DFT results

| compound | space group | system | theory | remark | result |
|---|---|---|---|---|---|
| SnS<sub>2</sub> | P-3m1 | 1T polytype, pulled in tension in the [10-10] direction, other stresses relaxed | rev-vdW-DF2 | the same calculation in r2SCAN+rVV10 missed its lab check; in r2SCAN+rVV10 an instability sets in before the peak | ideal strength in tension (first peak of the true stress vs. strain curve) 9.82 GPa |
| Si3N4 | P31c | α-Si3N4-type structure, in tension along [2-1-10], other stresses relaxed | RPBE | the same calculation in r2SCAN missed its lab check | ideal strength in tension (first peak of the true stress vs. strain curve) 45.0 GPa |
| NbC | Fm-3m | in tension along [100], other stresses relaxed | RPBE | the same calculation in r2SCAN missed its lab check; in r2SCAN an instability sets in before the peak | ideal strength in tension (first peak of the true stress vs. strain curve) 36.5 GPa |
| Cd substituting for Ti at the (11-21)[1-100] symmetric tilt grain boundary in hcp Ti | - | GB coverage: 1 Cd/(0.25 nm²), loading: tension along the GB normal, T: 0 K, lateral lattice: fixed, bicrystal: 36 sites, min. width: 5.1 Å, GB spacing: 13 Å | GGA-PBEsol | not checked against measurements; a lower structure of the boundary may exist; the cell's two boundaries interact; the boundary hardly binds this guest, so it's unlikely to reach this coverage; usually a few % past an instability | ideal strength in tension, taken as the highest normal stress 16.2 GPa |
| AlTi | P4/mmm | L1_0 phase at a negative pressure of −2 GPa held constant, pulled along [001], all other stresses relaxed, stress and strain referred to the dilated cell | GGA-PBEsol | not checked against measurements; in r2SCAN an instability sets in before the peak | ideal strength in tension (first peak of the true stress vs. strain curve) 27.6 GPa; nominal tensile strain at the stress maximum 35 % |